DFT results

compound & system & method & remark & bond length O-O [Å] & bond length O-Si [Å] & height above the adsorbate-free surface's top heavy atom [Å] \\
\hline
(101) face of alpha-cristobalite SiO$_{2}$ carrying 4.9 hydroxyls per square nanometre as single silanols & O atom (in C3H9O4Si; bonded to O and Si) of the adsorbed product of the step O-SiHMe(OEt)* + O3 → O-SiH(OEt)(OOOMe)* (earlier: SiHMe(OEt)2 binds at O-H and loses OEt as EtOH), θ = 0.61 nm⁻² & r²SCAN+rVV10 & the product may have lower forms & 1.49 & 1.66 & 2.1 \\